First-principles data

| formula | space group | system | theory | remark | result | measured |
|---|---|---|---|---|---|---|
| In3Ga3S3TeSe2 | P31m | - | PBEsol+D3(BJ) | - | atomic volume 25 Å³ per atom | - |
| CaCd2ZnSe4 | R3m | at 2 GPa | HSE06 hybrid DFT | - | computed E_gap 1.8 eV | - |
| half-Heusler TiIrAs | - | biaxially strained by +1% in the (001) plane, cell otherwise fixed | r2SCAN meta-GGA | - | strain energy 3.869 meV atom⁻¹; mean in-plane normal stress in the tension-positive convention 3.868 GPa | - |
| rhombohedral Li₂MgZnH₆ | R3, rhombohedral | under an applied pressure of 12 GPa | evGW0@r²SCAN | - | computed direct gap E_g,dir 5.684 eV | - |
| tetragonal MgCd₂Zn₂Te₅ | I4̄m2, tetragonal | - | r2SCAN meta-GGA | - | minimum optical phonon frequency ω_min at the Γ point (imaginary modes negative) 31.60 cm⁻¹ | - |
| tetragonal ZrO₂ | P4₂/nmc, tetragonal | - | HSE06 hybrid DFT | - | computed E_gap 5.7 eV | band gap = 5.8 eV (tetragonal) |
| orthorhombic VRh | Pmma, orthorhombic | - | HSE06 hybrid DFT | without LO-TO splitting | maximum zone-center phonon frequency (no LO-TO splitting) 268 cm⁻¹ | - |
| monoclinic Mg₂CdZnSe₄ | Cm, monoclinic | - | HSE06 hybrid DFT | - | computed E_gap 2.6 eV | - |
| monoclinic CuSbS₄ | C2/c, monoclinic | - | r²SCAN+D4 | - | harmonic average of the effective mass of holes over crystal directions 1.865 m₀ | - |
| Rb2CdF2I2 | I4/mmm | -1.5% biaxial strain in the (001) plane, other dimensions held | SOGGA | - | minimum optical phonon frequency ω_min at the Γ point (imaginary modes negative) 37.86 cm⁻¹; relative permittivity ε_r (electronic contribution, averaged over directions) 3.519; n_∞ (orientational average) 1.876; extraordinary minus ordinary refractive index 0.152 | - |
| tetragonal Li₂CdSnTe₄ | I4̄2m, tetragonal | - | DFT-LDA | - | heat of formation -0.5 eV/atom | - |
| Sc2SbTe | R-3m | - | HSE06 hybrid DFT | without LO-TO splitting | maximum zone-center phonon frequency (no LO-TO splitting) 222 cm⁻¹ | - |
| half-Heusler ZrRuTe | - | - | WC | - | K_0 154 GPa | - |
| trigonal CdHg₃Sn₄Se₄ | P3m1, trigonal | - | DFT (PBEsol) | - | computed E_gap 0.0 eV | - |
| tetragonal Ge₃Si₅ | P4̄m2, tetragonal | biaxially strained by +3.6% in the (110) plane, cell otherwise fixed | HSE06 hybrid DFT | - | computed direct gap E_g,dir 1.247 eV | - |
| trigonal CaNi₂As₂ | P3̄m1, trigonal | - | HSE06 hybrid DFT | - | heat of formation -0.6 eV/atom | - |